When a 3-layer stack of WSi2N4 in AbBcBbA BcCaCcB AbBcBbA stacking (sites lettered from the bottom, anions in capitals) is calculated with rev-vdW-DF2 (remark: not checked against measurements), the mean electrostatic potential at layer 2's atoms minus layer 1's (from the bottom) is 137.1 mV and the mean electrostatic potential at layer 3's atoms minus layer 2's (from the bottom) is -137.1 mV.
We ran r2SCAN+rVV10 on the band of the Mo-O stretch of O bonded to Mo (one mode per cell) at the reacting site after the step MoO2Cl2 → MoO2Cl* + Cl* on pristine Si(100) in the p(2×2) asymmetric-dimer structure (supercell cross-section 1.2 nm²) (remark: the product may have lower forms) and found that its mean length of the stretching bonds is 1.665 Å and its Cartesian force constant between the bond's two atoms (along the bond) is 51.5 eV/Å².
We ran r2SCAN+rVV10 on an O atom (in CO; bonded to C; one of 2 alike) of reacted W(CO)6 (split into C4O4W (on Ir and O) and 2 × CO (on Ir)) on Ir(111) surface with a 1/4 ML (2×2) oxygen overlayer in fcc hollow sites (adsorbed at a surface density of 0.98 × 10¹⁴ per cm²) (remark: other products may be lower) and found that its bond length O-C is 1.15 Å and its height above the adsorbate-free surface's top heavy atom is 1.9 Å.
We ran HSE06 on O at an interstitial site (Oᵢ) in ordered In₀.₁₂₅Al₀.₈₇₅N in Cm (chemically ordered alloy) (remark: a lower state may be missing; this method missed its lab check on levels) and found that its zero phonon line (electron capture at charge +1) is 3.26 eV, its relaxation energy (electron capture at charge +1) is 0.92 eV, its mean phonon energy (electron capture at charge +1) is 95 meV, its classical barrier to nonradiative capture (electron capture at charge +1) is 1.51 eV, its emission peak if radiative (electron capture at charge +1) is 2.35 eV and its emission width at 300 K (electron capture at charge +1) is 0.71 eV.